Experiment gives unstrained As2S2Se (amorphous) an optical gap of 1.79 eV (298 K, glass; edge at 15% transmission, 0.178 cm thick (absorption about 8 cm-1), optical transmission). HSE06+D3 gives As$_2$S$_2$Se (space group R3m, #160) (biaxially strained by -0.5% in the (0001) plane) a theoretical band gap of 1.25 eV.

r²SCAN predicts that AlAsO$_4$ (space group C222$_1$, #20) (biaxially strained by -1% in the (001) plane) has a theoretical band gap of 4.87 eV.